{"formula": "orthorhombic Bi2Ga4O9", "sg": "Pbam, no. 55", "case": "(201) facet", "xc": "DFT-r2SCAN", "surface energy [J/m^2]": 1.0}
{"formula": "rhombohedral ScHf4C5", "sg": "R-3m, no. 166", "case": "(10-17) facet", "xc": "DFT-r2SCAN", "surface energy [J/m^2]": 2.2}
{"formula": "CaLaCoNbO6", "sg": "Pc", "xc": "DFT-HSE06", "HSE06 BTE mean free path Λ_50 at 50% thermal conductivity accumulation at 300 K [nm]": 31.0, "τ_4ph⁻¹/τ_tot⁻¹ for heat-carrying phonons at T = 300 K (HSE06, Boltzmann equation) [%]": 6.8}
{"formula": "Ba3Sb2P", "sg": "P-62m", "xc": "AMSET without the carriers' screening of phonons (r2SCAN's bands fitted to HSE06's, with spin-orbit coupling)", "AMSET electron drift mobility at T = 600 K [cm2/V·s]": 51, "n-type PF_max at 600 K calculated with AMSET [μW/(cm K²)]": 17.6, "n-type Seebeck coefficient S (10¹⁹ cm⁻³, 600 K, AMSET) [uV/K]": -331, "maximum figure of merit zT under electron doping at 600 K using an assumed lattice thermal conductivity": 0.58, "AMSET electron mobility along the second-best axis at 600 K [cm2/V·s]": 3, "Fröhlich scattering rate for electrons in the pristine material at 600 K [per ps]": 129.6}
{"formula": "cubic AcBi", "sg": "Fm-3m, no. 225", "case": "temperature: 300", "xc": "Boltzmann equation in r2SCAN", "highest-to-lowest directional ratio of lattice thermal conductivity κ_l at 300 K obtained by solving the BTE with r2SCAN force constants": 1.00, "average relative linewidth ⟨Γ/ω⟩ at 300 K from the r2SCAN phonon Boltzmann equation [%]": 0.50, "wave-like tunneling fraction of the lattice thermal conductivity at 300 K from the Boltzmann transport equation with r2SCAN [%]": 0.00}
{"formula": "monoclinic K2CdSnO4", "sg": "C2, no. 5", "xc": "DD-RSH-CAM with spin-orbit coupling", "theoretical band-gap energy [eV]": 4.9}
{"formula": "orthorhombic LaInO3", "sg": "Pnma", "xc": "Boltzmann equation in the hybrid HSE06", "relative coherence contribution to the lattice thermal conductivity at 300 K (BTE, HSE06) [%]": 13.94, "ratio of κ_L along the most conductive direction to that along the least conductive at 300 K (Boltzmann transport, HSE06)": 1.03, "phonon thermal conductivity κ_ph in the direction where it is lowest, from the Boltzmann equation with HSE06 at 300 K [W/(m·K)]": 3.52, "mean relative phonon linewidth at 300 K (BTE, HSE06) [%]": 3.68, "orientation-averaged phonon thermal conductivity at 300 K calculated with the HSE06 hybrid functional [W/(m·K)]": 3.57}
{"formula": "AcIr2In2", "sg": "P4/nmm", "xc": "r2SCAN+rVV10", "compression modulus [GPa]": 120}
{"formula": "hexagonal La2Mg6Sn3", "sg": "P-62m, no. 189", "xc": "r2SCAN with spin-orbit coupling", "signed inversion gap at the r2SCAN level (positive if normal, negative if inverted) [eV]": -0.94}
{"formula": "orthorhombic ScInS3", "sg": "Cmc21, no. 36", "case": "start: r²SCAN, carriers: holes", "xc": "G₀W₀@r2SCAN, with spin-orbit coupling where it matters, at 300 K", "hole DOS effective mass (G0W0) [m_e]": 1.12}
{"formula": "triclinic RaTi6O13", "sg": "P-1, no. 2", "xc": "r2SCANh", "remark": "without LO-TO splitting", "highest optical phonon frequency at Γ [cm⁻¹]": 866}
{"formula": "orthorhombic Ag7Te2Br3", "sg": "Cmc21, no. 36", "xc": "strained cells' levels (r2SCAN, without spin-orbit coupling)", "deformation potential E_def of the valence band [eV]": 3.0}